At the rev-vdW-DF2 level, the reaction Mo((CH3)3CN)2(N(CH3)2)* → Mo((CH3)3CN)2* + N(CH3)2* on Si-terminated Mo5Si3(110) shows a Mo–N distance in the transition state, breaking bond of 2.89 Å, a transition-state imaginary-mode wavenumber with immobile slab atoms, sign dropped of 81 cm^-1, a net adsorbate charge at the transition state from Bader analysis of -0.88 e and a ΔE_ZPE‡ for the forward reaction of -0.04 eV.